DFT results

cadmium cyanamide (CdCN<sub>2</sub>) [R-3m, No. 166] by r²SCAN => electron effective mass for density of states calculations 0.76 m_e, minimum directional electron effective mass 0.68 m_e, heaviest principal electron mass 0.70 m_e, CB to CB+1 separation ΔE at the CBM k-point 4.05 eV, DOS effective mass m<sub>d</sub>* for holes 5.61 m_e, hole effective mass in the lightest direction 0.57 m_e
BiLiS<sub>2</sub> [R-3m, No. 166] by r²SCAN => electron effective mass for density of states calculations 0.76 m_e, minimum directional electron effective mass 0.22 m_e, heaviest principal electron mass 17.36 m_e, CB to CB+1 separation ΔE at the CBM k-point 1.24 eV, DOS effective mass m<sub>d</sub>* for holes 1.82 m_e, hole effective mass in the lightest direction 0.64 m_e